WCo7 (space group P-6m2), at 600 kelvin; r2SCAN; 50% thermal conductivity accumulation frequency 89 cm-1; 90% thermal conductivity accumulation frequency 209 cm-1
ilmenite-type cadmium titanate, electrons in the conduction band; r2SCAN + SOC; S at carrier concentration 1e+18 cm⁻³ and T = 600 K -784 uV/K; S at carrier concentration 1e+19 cm⁻³ and T = 600 K -585 uV/K; S at carrier concentration 1e+20 cm⁻³ and T = 600 K -387 uV/K; S at carrier concentration 1e+21 cm⁻³ and T = 600 K -188 uV/K
LaCoAl4 (space group Pmma); r2SCAN + SOC (remark: The undoped crystal's own electrons and holes change the coefficient by 10 μV/K or more up to 10²⁰ per cm³ at 300 K, up to 10²¹ at 600 K and up to 10²¹ at 900 K, and the second set's often at heavier doping and lower temperature too. Those values, of which some even have their sign reversed, hang on the overlap, and on giving electrons and holes the same relaxation time. HSE06 gives these bands no gap); 300 K intrinsic carrier concentration 5.6e+20 cm^-3; 600 K intrinsic carrier concentration 6.8e+20 cm^-3; 900 K intrinsic carrier concentration 8.4e+20 cm^-3
NdPdAs (space group P63/mmc); r2SCAN + SOC (remark: The undoped crystal's own electrons and holes change the coefficient by 10 μV/K or more up to 10²⁰ per cm³ at 300 K, up to 10²¹ at 600 K and up to 10²¹ at 900 K, and the second set's often at heavier doping and lower temperature too. Those values, of which some even have their sign reversed, hang on the overlap, and on giving electrons and holes the same relaxation time. r2SCAN can close a real gap. In the DFT code and without spin-orbit coupling, HSE06 gives these bands no gap); intrinsic conductivity per unit relaxation time (σ/τ) at T = 300 K 78 ×10¹⁸ per Ω m s; intrinsic conductivity per unit relaxation time (σ/τ) at T = 600 K 82 ×10¹⁸ per Ω m s; intrinsic conductivity per unit relaxation time (σ/τ) at T = 900 K 90 ×10¹⁸ per Ω m s
Ba2CaIn2O6 (space group I4/mmm), electrons in the conduction band; HSE06 + SOC; S at carrier concentration 1e+18 cm⁻³ and T = 900 K -518 uV/K; S at carrier concentration 1e+19 cm⁻³ and T = 900 K -323 uV/K; S at carrier concentration 1e+20 cm⁻³ and T = 900 K -145 uV/K
Sr7H12Cl2 (space group P-6); r2SCAN; elastic stiffness constant C11 77.6 GPa; elastic stiffness constant C12 22.0 GPa; elastic stiffness constant C13 20.8 GPa; elastic stiffness constant C33 83.9 GPa; elastic stiffness constant C44 29.6 GPa
LiH4IO6·H2O (space group P-1), electrons in the conduction band; HSE06 + SOC; (S²σ/τ)_max at T = 300 K 3.5 ×10¹⁰ W/(m K² s); (S²σ/τ)_max at T = 600 K 8.6 ×10¹⁰ W/(m K² s); (S²σ/τ)_max at T = 900 K 13 ×10¹⁰ W/(m K² s)
CuAlP2Se6 (space group R3); r2SCAN+rVV10 and r2SCAN; largest thickness-shear coupling k² 0.4 %; highest e_31,f under substrate clamping 0.15 C/m²; (e_31,f²/ε)_max 0.23 GPa